First-principles data

Formula, Space group, System, Method, Remark, Result
ZnHgMgS₃, Imm2, "(010) facet, d_slab = 6.0 Å", LDA, -, valence band maximum below the vacuum level 5.89 eV
CaWO4, C2/c, "Lu substituting for Ca, 1 in 4", r2SCAN, -, calculated energy separation between the highest filled and lowest empty states 0.020 eV
Si₇C, I4̄2m, "(100) facet, d_slab = 12.9 Å", HISS, -, conduction band minimum below the vacuum level 4.52 eV
Cu3N, Pm-3m, "Cr substituting for Cu, 8.33% Cr", HSE06, "doubtful: differences from other cells or methods may come from unequal k-meshes, smearings or other settings", largest on-site spin moment 3.969 Bohr magnetons